First-principles data

r2SCAN on HSE06 geometries predicts that La on Hf's site next to W on Hf's site in monoclinic HfO2 (P21/c) (charge -2, spin 3/2, about C1 symmetry, nucleus: La with 7 O at 2.24 to 2.48 Å, part of the defect, 3.83 Å from the atom with the most spin) has a net spin on the atom (in its Voronoi cell) of 0.013 electrons.
DD-PBE0 on HSE06 geometries predicts that the O_C–Ti_Si pair in 4H-SiC (4H polytype, charge +1, spin 1/2, on the hexagonal site of C and the quasi-cubic site of Si, about Cs symmetry, nucleus: Si with 4 C at 1.86 to 1.91 Å, 3.24 Å from the atom with the most spin) has a net spin on the atom (in its Voronoi cell) of 0.013 electrons.
DFT-HSE06 predicts that Mg on Zr's site next to Ta on Zr's site in monoclinic ZrO2 (P21/c) (charge -2, spin 1/2, about C1 symmetry, nucleus: Ta with 7 O at 2.00 to 2.25 Å, part of the defect and with the most spin) has a net spin on the atom (in its Voronoi cell) of 0.643 electrons, a net s spin on the atom (in its PAW sphere) of 0.082 electrons, a net p spin on the atom (in its PAW sphere) of 0.001 electrons, a net d spin on the atom (in its PAW sphere) of 0.638 electrons and a net f spin on the atom (in its PAW sphere) of 0.001 electrons.
DD-PBE0 on HSE06 geometries predicts that Hf on Al's site next to Zr on Al's site in wurtzite AlN (P63mc) (charge -1, spin 1/2, about Cs symmetry, nucleus: Hf with 5 N at 2.08 to 2.86 Å, part of the defect, 2.78 Å from the atom with the most spin) has a net spin on the atom (in its Voronoi cell) of 0.195 electrons.
PBEsol on HSE06 geometries gives the Sc_Hf–Sc_Hf pair in ordered Hf0.5Zr0.5O2 (Pc, monoclinic) (polar orthorhombic phase, Hf and Zr in alternate (001) planes, charge -1, spin 1/2, about C1 symmetry, nucleus: Sc with 7 O at 2.11 to 2.31 Å, part of the defect, 2.15 Å from the atom with the most spin) (remark: this charge is never the stable one) a net spin on the atom (in its Voronoi cell) of -0.011 electrons.
PBEsol on HSE06 geometries gives S on P's site next to a vacancy of Ga in zinc-blende GaP (F-43m) (charge 0, spin 1, about C3v symmetry, nucleus: Ga with 4 P at 2.36 to 2.37 Å, 4.63 Å from the atom with the most spin, mean of 3 alike) a net spin on the atom (in its Voronoi cell) of 0.000 electrons.
PBEsol on HSE06 geometries predicts that Si on La's site next to Sr on La's site in hexagonal La2O3 (P-3m1) (charge +1, spin 1/2, about C1 symmetry, nucleus: La with 7 O at 2.35 to 2.70 Å, 2.7 Å from the atom with the most spin) (remark: a lower, rearranged state exists) has a net spin on the atom (in its Voronoi cell) of -0.005 electrons.
PBEsol on HSE06 geometries predicts that Pt on Ge's site in diamond-cubic Ge (Fd-3m) (at the measured lattice, charge +1, spin 1/2, about C3v symmetry, nucleus: Ge with 4 Ge at 2.44 to 2.46 Å, 4.05 Å from the atom with the most spin, mean of 3 alike) (remark: sensitive to the k-mesh) has a net spin on the atom (in its Voronoi cell) of 0.034 electrons.